r²SCAN gives the 197Au Mössbauer spectrum of Pd12Pt5Au in C2/m a Mössbauer quadrupole splitting of gold of 0.08 mm/s, a V_zz(Au) of 0.76 ×10²¹ V/m² and an electric field gradient asymmetry η at the gold nucleus of 0.25.

r²SCAN predicts that gold-197 Mössbauer spectra of cubic Ti₆AuGa in Pm-3, cubic has a Mössbauer quadrupole splitting of gold of 0.03 mm/s.

r²SCAN predicts that the 193Ir Mössbauer spectrum of UIrGa5 in P4/mmm has a Mössbauer quadrupole splitting of iridium of -0.70 mm/s, a V_zz(Ir) of -4.54 ×10²¹ V/m² and an electric field gradient asymmetry η at the iridium nucleus of 0.00.

r²SCAN predicts that gold-197 Mössbauer spectra of tetragonal Mg₃Au₂Zn in P4/mmm, tetragonal has a Mössbauer quadrupole splitting of gold of -0.31 mm/s, a V_zz(Au) of -2.96 ×10²¹ V/m² and an electric field gradient asymmetry η at the gold nucleus of 0.00.

r²SCAN gives the 197Au Mössbauer spectrum of LaNiAuAl5 in Imm2 a Mössbauer quadrupole splitting of gold of 0.48 mm/s, a V_zz(Au) of 4.49 ×10²¹ V/m² and an electric field gradient asymmetry η at the gold nucleus of 0.14.

r²SCAN predicts that gold-197 Mössbauer spectra of rhombohedral Y₄Ag₂AuGa in R-3m, rhombohedral has a Mössbauer quadrupole splitting of gold of 0.02 mm/s.

r²SCAN gives gold-197 Mössbauer spectra of hexagonal MnAuZn₄ in P6/mmm, hexagonal a Mössbauer quadrupole splitting of gold of -1.09 mm/s, a V_zz(Au) of -10.2 ×10²¹ V/m² and an electric field gradient asymmetry η at the gold nucleus of 0.00.

r²SCAN gives the 197Au Mössbauer spectrum of Sc3Au2Hg3 in P-62m a Mössbauer quadrupole splitting of gold of 1.10 mm/s, a V_zz(Au) of 10.4 ×10²¹ V/m² and an electric field gradient asymmetry η at the gold nucleus of 0.00.

r²SCAN gives iridium-193 Mössbauer spectra of monoclinic AgIrF₅ in C2/c, monoclinic a Mössbauer quadrupole splitting of iridium of -2.40 mm/s, a V_zz(Ir) of -14.2 ×10²¹ V/m² and an electric field gradient asymmetry η at the iridium nucleus of 0.79.

r²SCAN gives the 193Ir Mössbauer spectrum of Y2RuIrZn in Imm2 a Mössbauer quadrupole splitting of iridium of -4.47 mm/s, a V_zz(Ir) of -27.6 ×10²¹ V/m² and an electric field gradient asymmetry η at the iridium nucleus of 0.54.

r²SCAN+rVV10 gives gold-197 Mössbauer spectra of monoclinic RbAuGeS₃ in C2/m, monoclinic a Mössbauer quadrupole splitting of gold of -6.10 mm/s, a V_zz(Au) of -57.5 ×10²¹ V/m² and an electric field gradient asymmetry η at the gold nucleus of 0.02.

r²SCAN+rVV10 predicts that gold-197 Mössbauer spectra of triclinic C₅H₆AuCl₂N₁₁ in P-1, triclinic has a Mössbauer quadrupole splitting of gold of 3.08 mm/s, a V_zz(Au) of 25.2 ×10²¹ V/m² and an electric field gradient asymmetry η at the gold nucleus of 0.99.

r²SCAN predicts that gold-197 Mössbauer spectra of tetragonal LaRhAuGe₂ in P4/nmm, tetragonal has a Mössbauer quadrupole splitting of gold of -0.78 mm/s, a V_zz(Au) of -7.33 ×10²¹ V/m² and an electric field gradient asymmetry η at the gold nucleus of 0.00.

r²SCAN predicts that the 193Ir Mössbauer spectrum of NdIrSi3 in I4mm has a Mössbauer quadrupole splitting of iridium of -1.56 mm/s, a V_zz(Ir) of -10.1 ×10²¹ V/m² and an electric field gradient asymmetry η at the iridium nucleus of 0.00.

r²SCAN gives gold-197 Mössbauer spectra of monoclinic PtAu₂Sn₂Bi₂ in C2/m, monoclinic a Mössbauer quadrupole splitting of gold of 0.98 mm/s, a V_zz(Au) of 9.17 ×10²¹ V/m² and an electric field gradient asymmetry η at the gold nucleus of 0.15.

r²SCAN predicts that iridium-193 Mössbauer spectra of hexagonal Ho₅Ir₃ in P6₃/mcm, hexagonal has a Mössbauer quadrupole splitting of iridium of -1.96 mm/s, a V_zz(Ir) of -11.3 ×10²¹ V/m² and an electric field gradient asymmetry η at the iridium nucleus of 0.91.